Cr2S2IBr (Pmm2) was studied in r²SCAN+rVV10, where its intralayer electron effective mass equals 0.48 m0, its conduction-band density-of-states effective mass equals 2.8 m0, its conduction-band effective DOS at 300 K equals 1.2e+20 cm^-3, its energy separation to the next conduction band of the same spin equals 0.01 eV, its separation between the spin-up and spin-down conduction band minima equals 1.05 eV and its mh* equals 1.3 m0.

Ba4SiTeI2 (P2/m) was studied in r²SCAN+rVV10, where its interband imaginary permittivity ε″ at 3 eV equals 3.1 and its interband imaginary permittivity ε″ at 5 eV equals 4.7.

Mg2NiI6 (P-31m) was studied in r²SCAN+U+rVV10, where its average Bader volume per Mg atom equals 6.4 Å3, its average Bader volume per Ni atom equals 12.8 Å3 and its average Bader volume per I atom equals 45.1 Å3.

Co2InBr8 (C2/m) was studied in r²SCAN+U+rVV10, where its energy separation to the next valence band of the same spin equals 0.08 eV.

Hf5Ru6In (Immm) was studied in r2SCAN, where its principal component of the electric field gradient at the indium site equals -0.92 ×10²¹ V/m², its asymmetry parameter of the electric field gradient at In equals 0.10, its size of the In NMR quadrupolar coupling CQ equals 17.1 MHz and its highest nuclear quadrupole resonance frequency of indium equals 2.85 MHz.

Within r2SCAN, Ni3Sn (Pmmn) is found to have a DOS at the Fermi level (SOC included) of 0.57 per eV per atom.

Within r2SCAN, Na3PtIn3O8 (R-3m) is found to have a heat of formation of -1.66 eV atom⁻¹.

TcBr3Cl (Cc) was studied in r²SCAN+rVV10, where its average Tc Bader charge equals 1.44 e, its average Br Bader charge equals -0.34 e and its average Cl Bader charge equals -0.42 e.

TlTaV2O8 (Pnma) was studied in r2SCAN, where its electron m* (∥ b) equals 1.3 m0, its me*[001] equals 3.1 m0 and its electron m* (∥ a) equals 18 m0.

CsRb2PuF6 (P21/c) was studied in r2SCAN, where its single-crystal elastic constant C11 equals 42.2 GPa, its single-crystal elastic constant C12 equals 25.1 GPa, its single-crystal elastic constant C13 equals 17.0 GPa, its single-crystal elastic constant C22 equals 52.1 GPa, its single-crystal elastic constant C23 equals 15.6 GPa and its single-crystal elastic constant C33 equals 28.5 GPa.

Cu2NiF8 (P2_1/c) was studied in r²SCAN+U, where its minimum Cu–F interatomic distance equals 1.75 angstrom and its minimum Ni–F interatomic distance equals 1.96 angstrom.

The Mössbauer hyperfine parameters of 193Ir in Ac4Ir2Se (R-3m) was studied in r²SCAN+rVV10, where its Ir Mössbauer isomer shift with respect to iridium metal equals 3.32 mm/s.

SrCuThSe4 (P2_1/m) was studied in r²SCAN+rVV10, where its average Sr Bader charge equals 1.53 e, its average Cu Bader charge equals 0.33 e, its average Th Bader charge equals 2.21 e and its average Se Bader charge equals -1.02 e.

Dy2Rh3Sn5 (Cmc2_1) was studied in r2SCAN, where its Dy 5d contribution to N(EF) in states per eV per Dy atom equals 0.47, its Rh 4d contribution to N(EF) in states per eV per Rh atom equals 0.36, its Sn 5s contribution to N(EF) in states per eV per Sn atom equals 0.040 and its Sn 5p contribution to N(EF) in states per eV per Sn atom equals 0.29.

Within r²SCAN+rVV10, Rb2Ag2HgCl6 (R-3m) is found to have a conduction-band density-of-states effective mass of 0.26 m0, a conduction-band effective DOS at 300 K of 3.2e+18 cm^-3, an energy offset of the second conduction band from the first of 2.44 eV, a mh* of 1.8 m0, a density-of-states mass md* for holes of 6.1 m0 and a 300 K effective density of valence-band states NV of 3.8e+20 cm^-3.

Within r²SCAN+rVV10, Cs2Rb2CdSb2 (R-3m) is found to have a theoretical band-gap energy of 0.96 eV.